GGA-PBEsol predicts that Bi substituting for Re in a sheet of TiReS4 (under -0.75% of biaxial strain in its plane, 16.7% Bi) has an E$_{vac}$ − E$_{F}$ of 5.75 eV. DFT-LDA predicts that the (11-20) surface of HfTiN2 in P-6m2 (6.0 Å film) has an E$_{vac}$ − E$_{F}$ of 4.00 eV. r²SCAN predicts that TaNbP$_{2}$(0 1 0) in #25 (d$_{slab}$ = 14.9 Å) has an E$_{vac}$ − E$_{F}$ of 4.69 eV. revPBE predicts that Nb$_{2}$AsP(1 0 0) in #44 (d$_{slab}$ = 10.2 Å) has an E$_{vac}$ − E$_{F}$ of 4.45 eV. RPBE gives Cs$_{2}$ZrPAs(0 1 0) in #71 (d$_{slab}$ = 8.0 Å) an E$_{vac}$ − E$_{F}$ of 2.36 eV. GGA-PBE predicts that TiCd(1 0 0) in #129 (d$_{slab}$ = 7.2 Å) has an E$_{vac}$ − E$_{F}$ of 3.19 eV. GGA-PBEsol gives Cu(1 1 0) in #225 (d$_{slab}$ = 18.9 Å) an E$_{vac}$ − E$_{F}$ of 4.44 eV. Measurements on it find a work function of 4.48 eV (fcc, single crystal, (110) face, photoemission). GGA-PBEsol gives Co$_{3}$Ni(1 1 0) in #123 (d$_{slab}$ = 6.9 Å) an E$_{vac}$ − E$_{F}$ of 4.81 eV.